TaC (space group Fm-3m), Rh migration by the vacancy mechanism, on C's site, paired with a vacancy of C; optB86b-vdW on r²SCAN geometries (remark: not checked against measurements); solute–vacancy binding energy (positive = attractive) 0.13 eV
gold dialuminide (space group Fm-3m), La diffusion by exchange with a vacancy, on Al's site, paired with a vacancy of Al; PBEsol on r²SCAN geometries (remark: not checked against measurements); solute–vacancy binding energy (positive = attractive) 1.79 eV
dinickel silicide (space group Pnma), Co diffusion by exchange with a vacancy, on Ni's site, paired with a vacancy of Ni, axes b < a < c; RPBE on r²SCAN geometries (remark: not checked against measurements); solute–vacancy binding energy (positive = attractive) 0.01 eV
rhodium aluminide (space group Pm-3m), Bi diffusion by exchange with a vacancy, on Al's site, paired with a vacancy of Al; r2SCAN (remark: not checked against measurements); solute–vacancy binding energy (positive = attractive) 0.88 eV
tantalum(III) nitride (space group P-62m), Si diffusion by exchange with a vacancy, on Ta's site, paired with a vacancy of Ta; optB86b-vdW on r²SCAN geometries (remark: not checked against measurements; may not be converged with the cell's size); solute–vacancy binding energy (positive = attractive) -0.03 eV
TiB2 (space group P6/mmm), Au migration by the vacancy mechanism, on Ti's site, paired with a vacancy of Ti; PBEsol on r²SCAN geometries (remark: not checked against measurements; may not be converged with the cell's size); solute–vacancy binding energy (positive = attractive) 0.48 eV
IrSi (space group Pnma), Be migration by the vacancy mechanism, on Si's site, paired with a vacancy of Si, axes b < a < c; RPBE on r²SCAN geometries (remark: not checked against measurements); solute–vacancy binding energy (positive = attractive) 0.10 eV
ScAl (space group Pm-3m), Cr diffusion by exchange with a vacancy, on Al's site, paired with a vacancy of Al; r2SCAN (remark: not checked against measurements); solute–vacancy binding energy (positive = attractive) -0.03 eV